According to r2SCAN meta-GGA, Al2Mg2Tm3 (Cmmm) has an imaginary part of the dielectric constant due to interband transitions at 0.5 eV of 59, an imaginary part of the dielectric constant due to interband transitions at 0.75 eV of 37, an imaginary part of the dielectric constant due to interband transitions at 1 eV of 35, an imaginary part of the dielectric constant due to interband transitions at 1.25 eV of 31, an imaginary part of the dielectric constant due to interband transitions at 1.5 eV of 24 and an imaginary part of the dielectric constant due to interband transitions at 2 eV of 17.

According to r2SCAN meta-GGA, HfCuGa5 (P4/mmm) has an imaginary part of the dielectric constant due to interband transitions at 3 eV of 18 and an imaginary part of the dielectric constant due to interband transitions at 5 eV of 8.6.

At the r2SCAN meta-GGA level, AlZr6N4 (Cmcm) shows an imaginary part of the dielectric constant due to interband transitions at 3 eV of 11 and an imaginary part of the dielectric constant due to interband transitions at 5 eV of 7.4.

At the r2SCAN meta-GGA level, IrCo5 (Cmmm) shows an imaginary part of the dielectric constant due to interband transitions at 0.5 eV of 70, an imaginary part of the dielectric constant due to interband transitions at 0.75 eV of 39, an imaginary part of the dielectric constant due to interband transitions at 1 eV of 33, an imaginary part of the dielectric constant due to interband transitions at 1.25 eV of 37, an imaginary part of the dielectric constant due to interband transitions at 1.5 eV of 32 and an imaginary part of the dielectric constant due to interband transitions at 2 eV of 26.

At the r2SCAN meta-GGA level, La2Ir5Si4 (Fmmm) shows an imaginary part of the dielectric constant due to interband transitions at 0.5 eV of 70, an imaginary part of the dielectric constant due to interband transitions at 0.75 eV of 23, an imaginary part of the dielectric constant due to interband transitions at 1 eV of 15, an imaginary part of the dielectric constant due to interband transitions at 1.25 eV of 13, an imaginary part of the dielectric constant due to interband transitions at 1.5 eV of 11 and an imaginary part of the dielectric constant due to interband transitions at 2 eV of 13.

According to r2SCAN meta-GGA, Al3Zn2Ba2 (C2/m) has an imaginary part of the dielectric constant due to interband transitions at 0.5 eV of 46, an imaginary part of the dielectric constant due to interband transitions at 0.75 eV of 34, an imaginary part of the dielectric constant due to interband transitions at 1 eV of 26, an imaginary part of the dielectric constant due to interband transitions at 1.25 eV of 21, an imaginary part of the dielectric constant due to interband transitions at 1.5 eV of 16 and an imaginary part of the dielectric constant due to interband transitions at 2 eV of 13.

According to r2SCAN meta-GGA, Mg2Ag6Sn (C2/m) has an imaginary part of the dielectric constant due to interband transitions at 0.5 eV of 76, an imaginary part of the dielectric constant due to interband transitions at 0.75 eV of 58, an imaginary part of the dielectric constant due to interband transitions at 1 eV of 38, an imaginary part of the dielectric constant due to interband transitions at 1.25 eV of 32, an imaginary part of the dielectric constant due to interband transitions at 1.5 eV of 22 and an imaginary part of the dielectric constant due to interband transitions at 2 eV of 19.

At the r2SCAN meta-GGA level, MoHfP (P-62m) shows an imaginary part of the dielectric constant due to interband transitions at 0.5 eV of 31, an imaginary part of the dielectric constant due to interband transitions at 0.75 eV of 27, an imaginary part of the dielectric constant due to interband transitions at 1 eV of 20, an imaginary part of the dielectric constant due to interband transitions at 1.25 eV of 15, an imaginary part of the dielectric constant due to interband transitions at 1.5 eV of 14 and an imaginary part of the dielectric constant due to interband transitions at 2 eV of 20.

According to r2SCAN meta-GGA, Zn5Rh6Hf (Cmmm) has an imaginary part of the dielectric constant due to interband transitions at 0.5 eV of 76, an imaginary part of the dielectric constant due to interband transitions at 0.75 eV of 34, an imaginary part of the dielectric constant due to interband transitions at 1 eV of 25, an imaginary part of the dielectric constant due to interband transitions at 1.25 eV of 20, an imaginary part of the dielectric constant due to interband transitions at 1.5 eV of 19 and an imaginary part of the dielectric constant due to interband transitions at 2 eV of 17.

At the r2SCAN meta-GGA level, Ir6ZrSi4 (P-6m2) shows an imaginary part of the dielectric constant due to interband transitions at 0.5 eV of 32, an imaginary part of the dielectric constant due to interband transitions at 0.75 eV of 34, an imaginary part of the dielectric constant due to interband transitions at 1 eV of 19, an imaginary part of the dielectric constant due to interband transitions at 1.25 eV of 15, an imaginary part of the dielectric constant due to interband transitions at 1.5 eV of 18 and an imaginary part of the dielectric constant due to interband transitions at 2 eV of 23.

At the r2SCAN meta-GGA level, ZnPd6Sb (P4/mmm) shows an imaginary part of the dielectric constant due to interband transitions at 0.5 eV of 40, an imaginary part of the dielectric constant due to interband transitions at 0.75 eV of 44, an imaginary part of the dielectric constant due to interband transitions at 1 eV of 50, an imaginary part of the dielectric constant due to interband transitions at 1.25 eV of 47, an imaginary part of the dielectric constant due to interband transitions at 1.5 eV of 39 and an imaginary part of the dielectric constant due to interband transitions at 2 eV of 26.

According to r2SCAN meta-GGA, AlAu2Hf2 (Cmmm) has an imaginary part of the dielectric constant due to interband transitions at 0.5 eV of 73, an imaginary part of the dielectric constant due to interband transitions at 0.75 eV of 54, an imaginary part of the dielectric constant due to interband transitions at 1 eV of 33, an imaginary part of the dielectric constant due to interband transitions at 1.25 eV of 24, an imaginary part of the dielectric constant due to interband transitions at 1.5 eV of 19 and an imaginary part of the dielectric constant due to interband transitions at 2 eV of 16.

At the r2SCAN meta-GGA level, Mo3Ti5 (Pmm2) shows an imaginary part of the dielectric constant due to interband transitions at 3 eV of 17 and an imaginary part of the dielectric constant due to interband transitions at 5 eV of 12.

According to r2SCAN meta-GGA, SnPdIrSc (F-43m) has an imaginary part of the dielectric constant due to interband transitions at 3 eV of 12 and an imaginary part of the dielectric constant due to interband transitions at 5 eV of 15.

At the r2SCAN+rVV10 level, Co2PdTe6 (P-31m) shows an imaginary part of the dielectric constant due to interband transitions at 3 eV of 11 and an imaginary part of the dielectric constant due to interband transitions at 5 eV of 5.1.

According to r2SCAN meta-GGA, RhNi2W (I-4m2) has an imaginary part of the dielectric constant due to interband transitions at 0.5 eV of 36, an imaginary part of the dielectric constant due to interband transitions at 0.75 eV of 37, an imaginary part of the dielectric constant due to interband transitions at 1 eV of 35, an imaginary part of the dielectric constant due to interband transitions at 1.25 eV of 37, an imaginary part of the dielectric constant due to interband transitions at 1.5 eV of 37 and an imaginary part of the dielectric constant due to interband transitions at 2 eV of 35.

According to r2SCAN meta-GGA, Lu2CoB6 (Pbam) has an imaginary part of the dielectric constant due to interband transitions at 0.5 eV of 37, an imaginary part of the dielectric constant due to interband transitions at 0.75 eV of 26, an imaginary part of the dielectric constant due to interband transitions at 1 eV of 18, an imaginary part of the dielectric constant due to interband transitions at 1.25 eV of 20, an imaginary part of the dielectric constant due to interband transitions at 1.5 eV of 16 and an imaginary part of the dielectric constant due to interband transitions at 2 eV of 16.

According to r2SCAN meta-GGA, In2Rh2Mg (P4/mbm) has an imaginary part of the dielectric constant due to interband transitions at 3 eV of 11 and an imaginary part of the dielectric constant due to interband transitions at 5 eV of 7.9.

At the r2SCAN+rVV10 level, Y6Ge2PTe3 (C2/m) shows an imaginary part of the dielectric constant due to interband transitions at 3 eV of 8.4 and an imaginary part of the dielectric constant due to interband transitions at 5 eV of 10.

At the r2SCAN meta-GGA level, PdVNb2 (P4/mmm) shows an imaginary part of the dielectric constant due to interband transitions at 3 eV of 17 and an imaginary part of the dielectric constant due to interband transitions at 5 eV of 12.

At the r2SCAN meta-GGA level, Al3Zn3Ag (P63/m) shows an imaginary part of the dielectric constant due to interband transitions at 0.5 eV of 253, an imaginary part of the dielectric constant due to interband transitions at 0.75 eV of 124, an imaginary part of the dielectric constant due to interband transitions at 1 eV of 78, an imaginary part of the dielectric constant due to interband transitions at 1.25 eV of 59, an imaginary part of the dielectric constant due to interband transitions at 1.5 eV of 42 and an imaginary part of the dielectric constant due to interband transitions at 2 eV of 21.

According to r2SCAN meta-GGA, CoIrZnAl (F-43m) has an imaginary part of the dielectric constant due to interband transitions at 3 eV of 10 and an imaginary part of the dielectric constant due to interband transitions at 5 eV of 6.4.

At the r2SCAN meta-GGA level, Co4DyB (P6/mmm) shows an imaginary part of the dielectric constant due to interband transitions at 3 eV of 14 and an imaginary part of the dielectric constant due to interband transitions at 5 eV of 6.7.

At the r2SCAN meta-GGA level, Ti4GaN3 (P63/mmc) shows an imaginary part of the dielectric constant due to interband transitions at 0.5 eV of 62, an imaginary part of the dielectric constant due to interband transitions at 0.75 eV of 74, an imaginary part of the dielectric constant due to interband transitions at 1 eV of 54, an imaginary part of the dielectric constant due to interband transitions at 1.25 eV of 34, an imaginary part of the dielectric constant due to interband transitions at 1.5 eV of 39 and an imaginary part of the dielectric constant due to interband transitions at 2 eV of 27.

At the r2SCAN meta-GGA level, RhLa2CaSr (P4/mmm) shows an imaginary part of the dielectric constant due to interband transitions at 3 eV of 8.4 and an imaginary part of the dielectric constant due to interband transitions at 5 eV of 3.8.

At the r2SCAN meta-GGA level, pyrochlore Ru2Yb2O7 shows an imaginary part of the dielectric constant due to interband transitions at 0.5 eV of 3.3, an imaginary part of the dielectric constant due to interband transitions at 0.75 eV of 6.9, an imaginary part of the dielectric constant due to interband transitions at 1 eV of 2.6, an imaginary part of the dielectric constant due to interband transitions at 1.25 eV of 3.8, an imaginary part of the dielectric constant due to interband transitions at 1.5 eV of 3.0 and an imaginary part of the dielectric constant due to interband transitions at 2 eV of 4.8.

According to r2SCAN meta-GGA, HfCuAg (P4/nmm) has an imaginary part of the dielectric constant due to interband transitions at 3 eV of 11 and an imaginary part of the dielectric constant due to interband transitions at 5 eV of 11.

At the r2SCAN meta-GGA level, AuLa2Sr (P4mm) shows an imaginary part of the dielectric constant due to interband transitions at 0.5 eV of 65, an imaginary part of the dielectric constant due to interband transitions at 0.75 eV of 37, an imaginary part of the dielectric constant due to interband transitions at 1 eV of 33, an imaginary part of the dielectric constant due to interband transitions at 1.25 eV of 33, an imaginary part of the dielectric constant due to interband transitions at 1.5 eV of 28 and an imaginary part of the dielectric constant due to interband transitions at 2 eV of 16.

At the r2SCAN meta-GGA level, NbTaSc2Ge2 (P-4m2) shows an imaginary part of the dielectric constant due to interband transitions at 3 eV of 17 and an imaginary part of the dielectric constant due to interband transitions at 5 eV of 8.0.

According to r2SCAN meta-GGA, Cr3W2Si (R-3m) has an imaginary part of the dielectric constant due to interband transitions at 0.5 eV of 105, an imaginary part of the dielectric constant due to interband transitions at 0.75 eV of 53, an imaginary part of the dielectric constant due to interband transitions at 1 eV of 37, an imaginary part of the dielectric constant due to interband transitions at 1.25 eV of 35, an imaginary part of the dielectric constant due to interband transitions at 1.5 eV of 31 and an imaginary part of the dielectric constant due to interband transitions at 2 eV of 27.

According to r2SCAN meta-GGA, LaPt3Al2 (P6/mmm) has an imaginary part of the dielectric constant due to interband transitions at 0.5 eV of 41, an imaginary part of the dielectric constant due to interband transitions at 0.75 eV of 43, an imaginary part of the dielectric constant due to interband transitions at 1 eV of 25, an imaginary part of the dielectric constant due to interband transitions at 1.25 eV of 16, an imaginary part of the dielectric constant due to interband transitions at 1.5 eV of 11 and an imaginary part of the dielectric constant due to interband transitions at 2 eV of 10.

At the r2SCAN meta-GGA level, GaCoCrV (F-43m) shows an imaginary part of the dielectric constant due to interband transitions at 3 eV of 20 and an imaginary part of the dielectric constant due to interband transitions at 5 eV of 7.5.